Simulation summary

At the DFT (r2SCAN) level, bcc Fe (space group No. 229) shows an orientationally averaged coefficient of linear thermal expansion αL at 300 K from fully quasiharmonic r²SCAN calculations of 12.6 10⁻⁶/K and a r²SCAN fraction of the positive part of CTE(300 K) compensated by modes with γi < 0 of 0.00 %. Experimentally, it has a linear thermal expansion coefficient of 12 10⁻⁶/K (α).

At the DFT (r2SCAN) level, tetragonal ZnCN2 (space group No. 122) shows an orientationally averaged coefficient of linear thermal expansion αL at 300 K from fully quasiharmonic r²SCAN calculations of 1.0 10⁻⁶/K, a r²SCAN fraction of the positive part of CTE(300 K) compensated by modes with γi < 0 of 77 %, a lowest principal thermal expansivity at 300 K from r²SCAN of -5.6 10⁻⁶/K and a maximum directional CTE α_max (r2SCAN, 300 K) of 4.3 10⁻⁶/K.

At the DFT (r2SCAN) level, W2CoB2 (space group Immm) shows an orientationally averaged coefficient of linear thermal expansion αL at 300 K from fully quasiharmonic r²SCAN calculations of 5.7 10⁻⁶/K and a r²SCAN fraction of the positive part of CTE(300 K) compensated by modes with γi < 0 of 0.00 %.

According to r2SCAN+rVV10, Ba2Bi2O2Te3 (space group C2/m) has an orientationally averaged coefficient of linear thermal expansion αL at 300 K from fully quasiharmonic r²SCAN calculations of 17.4 10⁻⁶/K and a r²SCAN fraction of the positive part of CTE(300 K) compensated by modes with γi < 0 of 0.00 %.

At the DFT (r2SCAN) level, tetragonal Pd5PbAs (space group No. 123) shows an orientationally averaged coefficient of linear thermal expansion αL at 300 K from fully quasiharmonic r²SCAN calculations of 15.8 10⁻⁶/K and a r²SCAN fraction of the positive part of CTE(300 K) compensated by modes with γi < 0 of 0.00 %.